Calculated properties

compound & symmetry & method & result & experimental value \\
\hline
InTe & Pnnm & DFT-r2SCAN & volumetric mass density 6.05 g/cc; energy relative to competing phases 68 meV atom⁻¹ & InTe (tetragonal, I4/mcm): density = 6.29 g/cm³ \\
NiGeTe & Pca21, #29 & DFT-r2SCAN & ΔH_f -0.12 eV per atom & - \\